hybrid DFT (HSE06) gives substitutional C on the S site in freestanding 2H-MoS₂ monolayer a most stable charge with Fermi level in mid gap of 0.00 e, a highest stable charge of 0.00 e and a lowest stable charge of -1 e. rev-vdW-DF2 predicts that Pt on N's site in free-standing monolayer h-BN has a most stable charge with Fermi level in mid gap of 0.00 e.